WSe2, recoiling Se atom, 2H polytype, bonded to 3 W, 150-atom cell at 0 K, at r2SCAN+rVV10's lattice, kicked about 3° off [000-1], 128° from pointing at a bonded neighbour, on a line that passes 0.2 Å from the W atom 4.9 Å ahead / r2SCAN molecular dynamics (remark: not checked against measurements; from the kinematics of one head-on collision with a free atom) / minimum incident Xe ion energy to transfer the threshold displacement energy (any surviving defect) 47.8 eV / threshold electron energy for any lasting knock-on damage 871 keV
AlSb in F-43m, no. 216, knocked-on antimony atom, T = 0 K, 144 atoms, CN = 4 (Al), initial velocity along [0.32 -0.48 1], 26° off the PKA→bonded neighbor vector, impact parameter b = 1.2 Å to Al 2.4 Å ahead / r2SCAN molecular dynamics (remark: not checked against measurements; from the kinematics of one head-on collision with a free atom) / minimum incident Xe ion energy to transfer the threshold displacement energy (any surviving defect) 13.7 eV / threshold electron energy for any lasting knock-on damage 508 keV
Si2N2O, recoiling Si atom, sinoite structure, axes c < b < a, bonded to 3 N and 1 O, 200-atom cell at 0 K, kicked about 3° off [010], 31° from pointing at a bonded neighbour, on a line that passes 0.9 Å from the N atom 1.5 Å ahead / r2SCAN molecular dynamics (remark: this method missed its lab check in oxides; from the kinematics of one head-on collision with a free atom) / minimum incident Xe ion energy to transfer the threshold displacement energy (any surviving defect) 84.6 eV / threshold electron energy for any lasting knock-on damage 439 keV